DFT results

ωB97M-V/SMD//B3LYP-D4 run on aqueous cleavage of the Si-C bond of SiF3-CH2NH2 (a cluster model of a low-k film, as made or after a plasma) by HF2⁻, associative attack at 1 molar etchant, with 3 more water molecules included explicitly (remark: this method missed its lab check) finished: ΔEel (separated reactants → INT1 adduct) = -136.8 kJ/mol, ΔE‡_elec (separated reactants → TS2, Si–F bond formation) = -113.1 kJ/mol, ΔE_elec of INT2 (adduct) vs. separated reactants = -166.9 kJ/mol, relative electronic energy of TS3 (Si-C bond breaking with 3 H transfers) vs. separated reactants = -28.6 kJ/mol, ΔE_elec of the product complex vs. separated reactants = -260.2 kJ/mol
ωB97M-V/SMD//B3LYP-D4 run on rupture of the Hf–N bond of Hf(OH)3-NHHf(OH)3 (a molecular model of the oxidised surface of hafnium nitride) by the HF2⁻ anion in water, with 3 extra explicit water molecules and 1 M etchant, route where the new group first attaches to the metal (remark: this method missed its lab check; includes the metal's uptake of water; the metal may hold too few waters; forms with a further bridge, which can be much lower, were left out) finished: electronic energy ΔE of intermediate 1 (bond unbroken, new ligand other than H₂O on the metal centre) with respect to the free reactants = -306.5 kJ/mol, ΔE‡_elec (separated reactants → TS2, Hf–F bond formation) = -277.1 kJ/mol, ΔE_elec (separated reactants → Int2, bond intact, new metal-bound group other than H2O) = -337.8 kJ/mol
ωB97M-V/SMD//B3LYP-D4 run on the aqueous cleavage of the Si-N bond of Si(NH2)3-NH2 (a cluster model of silicon nitride) by acid hydrolysis with H3O⁺, 4 further explicit waters, etchant at 1 mol/L, associative path (remark: this method missed its lab check; a structure keeps a stray imaginary mode) finished: ΔEel (separated reactants → INT1 adduct) = -101.8 kJ/mol